Computed values

Calculations on Sr$_4$IrO$_6$ (R$\bar{3}$c) with HSE06 yield a birefringence at 193 nm on HSE06's bands of 0.116 and a refractive index at 193 nm on HSE06's bands of 2.54.

With HSE06, we obtain for KSc$_2$F$_7$ (Cmmm) a birefringence at 193 nm on HSE06's bands of 0.036 and a refractive index at 193 nm on HSE06's bands of 1.57.

With HSE06, we obtain for Ca$_2$Mn$_3$O$_8$ (C2/m) a birefringence at 193 nm on HSE06's bands of 0.254 and a refractive index at 193 nm on HSE06's bands of 1.89.

With HSE06, we obtain for NaCuO2 (C2/m) a birefringence at 193 nm on HSE06's bands of 1.052.

With HSE06, we obtain for GaMoF$_6$ (R$\bar{3}$) a birefringence at 193 nm on HSE06's bands of 0.002 and a refractive index at 193 nm on HSE06's bands of 1.63.

With HSE06, we obtain for double perovskite Cs2NaMoCl6 (Fm-3m) a birefringence at 193 nm on HSE06's bands of 0.037 and a refractive index at 193 nm on HSE06's bands of 1.86.

With HSE06, we obtain for Tl2VF5 (P4/mmm) a birefringence at 193 nm on HSE06's bands of 0.152 and a refractive index at 193 nm on HSE06's bands of 2.16.

With HSE06, we obtain for MnTi$_2$S$_6$ (P$\bar{3}$m1) a birefringence at 193 nm on HSE06's bands of 0.336 and a refractive index at 193 nm on HSE06's bands of 1.54.